Simulation summary

When ordered Mg₀.₇₅Zn₀.₂₅O (space group No. 221) is calculated with revPBE+U+D3(BJ)-ATM, the energy relative to the R-3m structure is -0.67 meV/atom. When 4H-GeC (space group P63mc) (started as P63mc (form 1)) is calculated with GFN1-xTB (tight binding), the energy relative to the R-3m structure is 79.25 meV/atom. When h-BN-type MgO is calculated with WC (remark: doubtful: it includes the strain energy of another functional's geometry), the energy relative to the R-3m structure is 4.92 meV/atom. When In₂Te₃ (space group No. 12) is calculated with PBE+D3(BJ), the energy relative to the R-3m structure is 48.06 meV/atom. We ran DFT-LDA on ordered Si₀.₅Sn₀.₅ (space group No. 221) (remark: doubtful: it includes the strain energy of another functional's geometry) and found that its energy relative to the R-3m structure is 202.1 meV/atom. When 1T-FeCl2 (space group P-3m1) (started as C2/m) is calculated with GGA-PBEsol (remark: doubtful: it includes the strain energy of another functional's geometry), the energy relative to the R-3m structure is 0.78 meV/atom. When O1-NiO2 (space group P-3m1) is calculated with LDA+U, the energy relative to the R-3m structure is -8.42 meV/atom. We ran GGA-PBEsol on tetragonal LaOF (remark: doubtful: it includes the strain energy of another functional's geometry) and found that its energy relative to the R-3m structure is -2.15 meV/atom. We ran MACE-MPA-0 (machine-learned potential) on Ag (space group Im-3m) and found that its energy relative to the R-3m structure is 22.77 meV/atom. We ran DFT-LDA on ordered Sn₀.₅Ge₀.₅ (space group No. 186) (remark: doubtful: it includes the strain energy of another functional's geometry) and found that its energy relative to the R-3m structure is -64.10 meV/atom. When zinc-blende SiGe (space group F-43m) is calculated with r²SCAN, the energy relative to the R-3m structure is 5.13 meV/atom. We ran DFT-LDA on CaGa2 (space group I41/amd) (remark: doubtful: it includes the strain energy of another functional's geometry) and found that its energy relative to the R-3m structure is -151.4 meV/atom. We ran r2SCAN+D4 on MgCl₂ (space group No. 51) and found that its energy relative to the R-3m structure is 154.9 meV/atom. We ran revPBE+D3(BJ) on Cu3Au-type AuAg₃ (remark: doubtful: it includes the strain energy of another functional's geometry) and found that its energy relative to the R-3m structure is -20.36 meV/atom. When HfSnSe₄ (space group No. 88) is calculated with GGA-PBE, the energy relative to the R-3m structure is -43.71 meV/atom. When PdNi (space group No. 221) is calculated with DFT-LDA (remark: doubtful: it includes the strain energy of another functional's geometry), the energy relative to the R-3m structure is 22.29 meV/atom. We ran LAK on AgCoO2 (space group P4/mmm) (remark: not the ground state; doubtful: it includes the strain energy of another functional's geometry) and found that its energy relative to the R-3m structure is 432.4 meV/atom. We ran GGA-PBE on GeSb₂Te₄ (space group No. 119) (remark: doubtful: it includes the strain energy of another functional's geometry) and found that its energy relative to the R-3m structure is 9.44 meV/atom. We ran EAM (force field) on AuAg (space group No. 166) (started as CuPt type) and found that its energy relative to the R-3m structure is 2.88 meV/atom. We ran r²SCAN on TiS (space group No. 186) (remark: doubtful: it includes the strain energy of another functional's geometry) and found that its energy relative to the R-3m structure is 354.3 meV/atom. We ran AM05 on HfNbO₄ (space group No. 14) (remark: doubtful: it includes the strain energy of another functional's geometry) and found that its energy relative to the R-3m structure is -65.87 meV/atom. When ordered Hf₀.₅Zr₀.₅Se₂ (space group No. 14) is calculated with r²SCAN (remark: doubtful: it includes the strain energy of another functional's geometry), the energy relative to the R-3m structure is -261.9 meV/atom. We ran revTPSS on CaGe2 (space group P-3m1) and found that its energy relative to the R-3m structure is 10.80 meV/atom. When In2PAs (space group P-4m2) is calculated with PET-OMat-S (machine-learned potential), the energy relative to the R-3m structure is -218.5 meV/atom.